Compound	Case	Functional	Remark	Result
am-InGaZnO4	O atom (neighbours Ga at 1.86 Å (which has 4 O), Ga at 2.04 Å (5 O), In at 2.15 Å (6 O)), defect-free, melt-quenched sample 3, broadened by 1 eV, energy scale aligned to the experimental peak of ZnO	r2SCAN with a full core hole	such values missed their lab check; a learned potential made the glass	O K-edge absorption threshold (taken at a cross-section of 0.25 Mb) 531.43 eV; O K-edge XAS centroid (528–548 eV) 538.42 eV; O K-edge XAS peak position (1st of 3 peaks) 534.3 eV; photon energy of O K-edge absorption peak 2 of 3 539.4 eV; position of the 3rd of 3 oxygen K-edge X-ray absorption peaks 547.2 eV
amorphous oxide with a metal composition of In:Ga:Zn = 10:1:1	O atom (neighbours Ga at 1.86 Å (which has 4 O), In at 2.06 Å (5 O), In at 2.17 Å (3 O); 3.22 Å from the defect) at an O vacancy (charge 0; the missing O was bonded to 3 In; nearest metals In at 1.4 Å, In at 2.1 Å, In at 2.2 Å, In at 3.2 Å and In at 3.6 Å), broadened by 1 eV, energy scale aligned to the experimental peak of ZnO	LAK with a full core hole on r2SCAN geometries	such values missed their lab check; a learned potential made the glass	O K-edge absorption threshold (taken at a cross-section of 0.25 Mb) 531.21 eV; O K-edge XAS centroid (528–548 eV) 538.07 eV; O K-edge XAS peak position (1st of 3 peaks) 534.4 eV; photon energy of O K-edge absorption peak 2 of 3 537.7 eV; position of the 3rd of 3 oxygen K-edge X-ray absorption peaks 539.5 eV
amorphous oxide with a metal composition of In:Ga:Zn = 4:1:1	O atom (neighbours Ga at 1.84 Å (which has 4 O), Zn at 1.87 Å (4 O), In at 2.15 Å (5 O)), defect-free, melt-quenched sample 4, broadened by 1 eV, energy scale aligned to the experimental peak of ZnO	LAK with a full core hole on r2SCAN geometries	such values missed their lab check; a learned potential made the glass	O K-edge absorption threshold (taken at a cross-section of 0.25 Mb) 531.99 eV; O K-edge XAS centroid (528–548 eV) 538.70 eV; O K-edge XAS peak position (1st of 4 peaks) 533.3 eV; photon energy of O K-edge absorption peak 2 of 4 535.0 eV; position of the 3rd of 4 oxygen K-edge X-ray absorption peaks 539.1 eV; O K-edge XANES peak energy (peak 4 of 4) 547.2 eV
amorphous oxide with a metal composition of In:Ga:Zn = 1:3:2	O atom (neighbours Ga at 1.88 Å (which has 5 O), Zn at 1.91 Å (4 O), Ga at 2.00 Å (5 O), In at 2.19 Å (6 O)), defect-free, melt-quenched sample 3, broadened by 1 eV, energy scale aligned to the experimental peak of ZnO	r2SCAN with half a core hole	such values missed their lab check; a learned potential made the glass	O K-edge absorption threshold (taken at a cross-section of 0.25 Mb) 533.02 eV; O K-edge XAS centroid (528–548 eV) 539.45 eV; O K-edge XAS peak position (1st of 3 peaks) 536.0 eV; photon energy of O K-edge absorption peak 2 of 3 537.6 eV; position of the 3rd of 3 oxygen K-edge X-ray absorption peaks 541.2 eV
amorphous In2O3	O atom (neighbours In at 1.99 Å (which has 5 O), In at 2.06 Å (6 O), In at 2.11 Å (6 O)), defect-free, quenched sample 3, 1 eV broadening, energy scale calibrated to ZnO's measured peak	r2SCAN with half a core hole	such values missed their lab check; a learned potential made the glass	O K-edge absorption threshold (taken at a cross-section of 0.25 Mb) 531.51 eV; O K-edge XAS centroid (528–548 eV) 538.74 eV; O K-edge XAS peak position (1st of 5 peaks) 533.3 eV; photon energy of O K-edge absorption peak 2 of 5 536.0 eV; position of the 3rd of 5 oxygen K-edge X-ray absorption peaks 537.9 eV; O K-edge XANES peak energy (peak 4 of 5) 539.8 eV
amorphous oxide with a metal composition of In:Ga:Zn = 1:1:4	O atom (neighbours Zn at 1.98 Å (which has 4 O), Zn at 1.98 Å (4 O), Zn at 2.04 Å (5 O), In at 2.27 Å (6 O)), defect-free, melt-quenched sample 4, broadened by 1 eV, energy scale aligned to the experimental peak of ZnO	LAK with a full core hole on r2SCAN geometries	such values missed their lab check; a learned potential made the glass	O K-edge absorption threshold (taken at a cross-section of 0.25 Mb) 531.68 eV; O K-edge XAS centroid (528–548 eV) 538.42 eV; O K-edge XAS peak position (1st of 3 peaks) 534.2 eV; photon energy of O K-edge absorption peak 2 of 3 538.0 eV; position of the 3rd of 3 oxygen K-edge X-ray absorption peaks 541.2 eV
am-Ga2O3	O atom (neighbours Ga at 1.81 Å (which has 4 O), Ga at 1.84 Å (5 O), Ga at 1.90 Å (5 O)), defect-free, melt-quenched sample 1, broadened by 1 eV, energy scale aligned to the experimental peak of ZnO	r2SCAN with half a core hole	such values missed their lab check; a learned potential made the glass	O K-edge absorption threshold (taken at a cross-section of 0.25 Mb) 533.35 eV; O K-edge XAS centroid (528–548 eV) 539.74 eV; O K-edge XAS peak position (1st of 2 peaks) 535.6 eV; photon energy of O K-edge absorption peak 2 of 2 542.1 eV
amorphous oxide with a metal composition of In:Ga:Zn = 2:1:2	O atom (neighbours Ga at 1.84 Å (which has 4 O), Ga at 1.88 Å (5 O), In at 2.38 Å (5 O)), defect-free, melt-quenched sample 4, broadened by 1 eV, energy scale aligned to the experimental peak of ZnO	r2SCAN with a full core hole	such values missed their lab check; a learned potential made the glass	O K-edge absorption threshold (taken at a cross-section of 0.25 Mb) 532.35 eV; O K-edge XAS centroid (528–548 eV) 538.32 eV; O K-edge XAS peak position (1st of 3 peaks) 533.8 eV; photon energy of O K-edge absorption peak 2 of 3 537.8 eV; position of the 3rd of 3 oxygen K-edge X-ray absorption peaks 545.2 eV